Formula; Case; Theory; Remark; Zr-F distance at the transition state (a bond that the reaction forms) [Å]; O-H distance at the transition state (a bond that the reaction forms, shorter of two) [Å]; O-H distance at the transition state (a bond that the reaction forms, longer of two) [Å]; F-H distance at the transition state (a bond that the reaction breaks) [Å]; O-H distance at the transition state (a bond that the reaction breaks) [Å]; Lower bound on the transition state's imaginary frequency [cm-1]
fluorinated monoclinic ZrO2(-111) surface at a F coverage of 18.0 nm⁻²; etch step *ZrF5 + *O + HF(g) + H2O(g) → *ZrF5-F + *O-H + H2O(g) (HF splitting its H-F bond over ZrF5 and O, with H2O as the proton's relay), cell area 1.33 nm²; r2SCAN+rVV10; "other bonds change too; the saddle covers only a later part of the step; the saddle may be that of another motion; the surface is metastable, as it has a lower form"; 1.91; 0.96; 1.03; 3.22; 1.52; 59